{"compound": "reactant complex for gas-phase abstraction from TiF4 by GeH3 to give TiF3 and GeH3F", "system": "doublet spin state", "method": "ωB97X-D3(BJ)", "length of the Ti–F bond that is cleaved in the reaction [Å]": 1.76, "MBO of the Ti–F bond that breaks in the reaction": 0.96, "Ge–F distance (bond formed in the reaction) [Å]": 3.20, "Mayer bond order for the germanium–fluorine bond established in the course of the reaction": 0.00}